{"formula": "F/Si(100)-(2×1) (1 ML, one F per dimer atom)", "case": "Ta atom (bonded to 5 Cl, and to F of the surface) of intact adsorbed TaCl5, θ = 0.85 nm⁻²", "xc": "r2SCAN ΔSCF on r2SCAN+rVV10 geometries", "remark": "not checked against measurements; less sure for a transition metal in a compound", "Ta 4f7/2 initial-state shift vs. Ta bound to 5 Cl in TaCl5(g) [eV]": 0.67}